Computed values

Q: What does r²SCAN+D3(BJ)-ATM give for Mo3TiS4Se2Te2 (Cm, monoclinic) (remark: doubtful: it includes the strain energy of another functional's geometry)?
A: The mixing enthalpy with respect to Pm Mo2S2SeTe and Pm Ti2S2SeTe is 37.99 meV atom⁻¹.